First-principles data

Formula  Space group  Functional  Result
Ca2LaBi5  I4/mmm, No. 139  r2SCAN+rVV10  orbital-resolved DOS at EF for Ca 3d (eV⁻¹ per Ca atom) 0.19; orbital-resolved DOS at EF for La 5d (eV⁻¹ per La atom) 0.50; orbital-resolved DOS at EF for La 4f (eV⁻¹ per La atom) 0.18; orbital-resolved DOS at EF for Bi 6s (eV⁻¹ per Bi atom) 0.026; orbital-resolved DOS at EF for Bi 6p (eV⁻¹ per Bi atom) 0.53
GdMgAu  P-62m, No. 189  r2SCAN  orbital-resolved DOS at EF for Gd 5d (eV⁻¹ per Gd atom) 1.13; orbital-resolved DOS at EF for Gd 4f (eV⁻¹ per Gd atom) 0.061; orbital-resolved DOS at EF for Au 5d (eV⁻¹ per Au atom) 0.060
NbVMn2  P4/mmm, No. 123  r2SCAN  orbital-resolved DOS at EF for Nb 4d (eV⁻¹ per Nb atom) 0.77; orbital-resolved DOS at EF for V 3d (eV⁻¹ per V atom) 0.40; orbital-resolved DOS at EF for Mn 3d (eV⁻¹ per Mn atom) 0.60
Au2SiTe4  I-42m, No. 121  r2SCAN+rVV10  orbital-resolved DOS at EF for Au 5d (eV⁻¹ per Au atom) 0.30; orbital-resolved DOS at EF for Si 3p (eV⁻¹ per Si atom) 0.071; orbital-resolved DOS at EF for Te 5s (eV⁻¹ per Te atom) 0.007; orbital-resolved DOS at EF for Te 5p (eV⁻¹ per Te atom) 0.72
Sc4SiS2  Cmcm, No. 63  r2SCAN  orbital-resolved DOS at EF for Sc 3d (eV⁻¹ per Sc atom) 0.97; orbital-resolved DOS at EF for Si 3p (eV⁻¹ per Si atom) 0.10; orbital-resolved DOS at EF for S 3p (eV⁻¹ per S atom) 0.056
Mn2Fe  P-62m, No. 189  r2SCAN  orbital-resolved DOS at EF for Mn 3d (eV⁻¹ per Mn atom) 0.18; orbital-resolved DOS at EF for Fe 3d (eV⁻¹ per Fe atom) 0.34
Sr3Au4Ga2  C2/m, No. 12  r2SCAN  orbital-resolved DOS at EF for Sr 4d (eV⁻¹ per Sr atom) 0.50; orbital-resolved DOS at EF for Au 5d (eV⁻¹ per Au atom) 0.073; orbital-resolved DOS at EF for Ga 4s (eV⁻¹ per Ga atom) 0.051; orbital-resolved DOS at EF for Ga 4p (eV⁻¹ per Ga atom) 0.94
CrPd12Al3  P4/mmm, No. 123  r2SCAN  orbital-resolved DOS at EF for Cr 3d (eV⁻¹ per Cr atom) 0.95; orbital-resolved DOS at EF for Pd 4d (eV⁻¹ per Pd atom) 0.74; orbital-resolved DOS at EF for Al 3p (eV⁻¹ per Al atom) 0.13
Gd2Pd2In  P4/mbm, No. 127  r2SCAN  orbital-resolved DOS at EF for Gd 5d (eV⁻¹ per Gd atom) 0.61; orbital-resolved DOS at EF for Gd 4f (eV⁻¹ per Gd atom) 0.039; orbital-resolved DOS at EF for Pd 4d (eV⁻¹ per Pd atom) 0.12; orbital-resolved DOS at EF for In 5s (eV⁻¹ per In atom) 0.031; orbital-resolved DOS at EF for In 5p (eV⁻¹ per In atom) 0.57
Ta4Ru5Sn  P4/mmm  r2SCAN  orbital-resolved DOS at EF for Ta 5d (eV⁻¹ per Ta atom) 0.99; orbital-resolved DOS at EF for Ru 4d (eV⁻¹ per Ru atom) 0.65; orbital-resolved DOS at EF for Sn 5s (eV⁻¹ per Sn atom) 0.086; orbital-resolved DOS at EF for Sn 5p (eV⁻¹ per Sn atom) 0.16
Y3SbTe2  Immm, No. 71  r2SCAN+rVV10  orbital-resolved DOS at EF for Y 4d (eV⁻¹ per Y atom) 0.79; orbital-resolved DOS at EF for Sb 5s (eV⁻¹ per Sb atom) 0.005; orbital-resolved DOS at EF for Sb 5p (eV⁻¹ per Sb atom) 0.083; orbital-resolved DOS at EF for Te 5s (eV⁻¹ per Te atom) 0.007; orbital-resolved DOS at EF for Te 5p (eV⁻¹ per Te atom) 0.076
CaNi4As2  R-3m, No. 166  r2SCAN  orbital-resolved DOS at EF for Ca 3d (eV⁻¹ per Ca atom) 0.23; orbital-resolved DOS at EF for Ni 3d (eV⁻¹ per Ni atom) 0.80; orbital-resolved DOS at EF for As 4s (eV⁻¹ per As atom) 0.022; orbital-resolved DOS at EF for As 4p (eV⁻¹ per As atom) 0.37
TiCoCuIn  F-43m, No. 216  r2SCAN  orbital-resolved DOS at EF for Ti 3d (eV⁻¹ per Ti atom) 0.90; orbital-resolved DOS at EF for Co 3d (eV⁻¹ per Co atom) 0.42; orbital-resolved DOS at EF for Cu 3d (eV⁻¹ per Cu atom) 0.16; orbital-resolved DOS at EF for In 5s (eV⁻¹ per In atom) 0.009; orbital-resolved DOS at EF for In 5p (eV⁻¹ per In atom) 0.14
Y2Co2Al  C2/c, No. 15  r2SCAN  orbital-resolved DOS at EF for Y 4d (eV⁻¹ per Y atom) 0.62; orbital-resolved DOS at EF for Co 3d (eV⁻¹ per Co atom) 0.70; orbital-resolved DOS at EF for Al 3p (eV⁻¹ per Al atom) 0.44
BiCu2Se3  Cc, No. 9  r2SCAN+rVV10  orbital-resolved DOS at EF for Bi 6s (eV⁻¹ per Bi atom) 0.053; orbital-resolved DOS at EF for Bi 6p (eV⁻¹ per Bi atom) 0.11; orbital-resolved DOS at EF for Cu 3d (eV⁻¹ per Cu atom) 0.60; orbital-resolved DOS at EF for Se 4p (eV⁻¹ per Se atom) 0.73
IrPd2Sn4  R-3m, No. 166  r2SCAN  orbital-resolved DOS at EF for Ir 5d (eV⁻¹ per Ir atom) 0.41; orbital-resolved DOS at EF for Pd 4d (eV⁻¹ per Pd atom) 0.19; orbital-resolved DOS at EF for Sn 5s (eV⁻¹ per Sn atom) 0.060; orbital-resolved DOS at EF for Sn 5p (eV⁻¹ per Sn atom) 0.28